When CrO2 (Pnma) is calculated with r²SCAN+U, the μ_0M is 0.75 T and the spin polarisation at the Fermi level is 100 %. Measurements on CrO2 (rutile, P42/mnm) find a saturation magnetisation of 0.647 T (293 K).
We ran r²SCAN+rVV10 on Tl6MnTaS8 (P-43m) and found that its μ_0M is 0.054 T.
When Co2FeGe (P4/mmm) is calculated with r²SCAN, the μ_0M is 1.49 T and the spin polarisation at the Fermi level is 43 %. When Co2FeGe (Heusler, Fm-3m) is measured, the saturation moment per atom is 1.48 μB.
We ran r²SCAN+rVV10 on MnSe2 (R-3m) and found that its μ_0M is 0.54 T and its spin polarisation at the Fermi level is 93 %. Experiment gives MnSe2 (P-3m1) a saturation moment per atom of 1.3 μB (monolayer, film, approximate, MBE-grown on GaSe-seeded GaAs).
We ran r²SCAN+rVV10 on K2NbBr2Cl4 (C2/m) and found that its μ_0M is 0.046 T.
We ran r²SCAN+U on BaMn₂F₆ (P3̄1m, #162) and found that its μ_0M is 0.77 T.
We ran r²SCAN+U on NaTi₂Cl₆ (C2/m, #12) and found that its μ_0M is 0.16 T.
When KAm2Cl6 (P-31m) is calculated with r²SCAN+rVV10, the μ_0M is 0.52 T and the spin polarisation at the Fermi level is 100 %.